Computed values

[PBEsol] As1 Ga1 In1 N1 in No. 156: density of states within about 0.4 eV of the Fermi level = 0.097 states/eV per atom
[LDA] omega-phase titanium: density of states within about 0.4 eV of the Fermi level = 1.118 states/eV per atom
[LDA] B2 PdAl in Pm-3m: density of states within about 0.4 eV of the Fermi level = 0.315 states/eV per atom
[HSE06] BaScAs in P4/nmm: density of states within about 0.4 eV of the Fermi level = 0.567 states/eV per atom
[WC] As2 Hf1 Ni4 P2 Ti1 Zr1 in No. 6 (remark: doubtful: the average over energy may be far from the value at the Fermi level itself, and can even change the other way): density of states within about 0.4 eV of the Fermi level = 0.393 states/eV per atom
[HSE06] Fe2 Nb8 Pd1 Sb4 in No. 5, substitutional molybdenum on the niobium site, on 1 of 16 sublattice sites (remark: doubtful: the cell isn't fully relaxed): density of states within about 0.4 eV of the Fermi level = 0.412 states/eV per atom
[r2SCAN] Co2 Ni1 Pt3 in No. 123, substitutional gold on the nickel site, dopant: Au, 12.5%: density of states within about 0.4 eV of the Fermi level = 0.898 states/eV per atom, spin polarisation near the Fermi level = -60.81 %, net spin moment of the cell = 47.87 μB, largest spin moment on one atom = 2.145 μB
[r2SCAN+SOC] Cu2GeS3 (copper germanium sulphide) in No. 44, substitutional silicon on the copper site, on 1 of 10 sublattice sites: density of states within about 0.4 eV of the Fermi level = 0.172 states/eV per atom
[HSE06] Al8 Ca1 Ni4 in No. 12: density of states within about 0.4 eV of the Fermi level = 0.249 states/eV per atom
[HSE06] Co4 Ga3 Zn1 in No. 123: density of states within about 0.4 eV of the Fermi level = 0.212 states/eV per atom
[PBEsol] Ni1 Rh1 Ru1 Ta1 in No. 47, substitutional iron on the ruthenium site, on 1 of 8 sublattice sites: density of states within about 0.4 eV of the Fermi level = 0.810 states/eV per atom, spin polarisation near the Fermi level = -3.71 %, net spin moment of the cell = 3.227 μB, largest spin moment on one atom = 2.118 μB
[PBEsol] Mo5 Ta1 Ti2 in No. 69: density of states within about 0.4 eV of the Fermi level = 0.928 states/eV per atom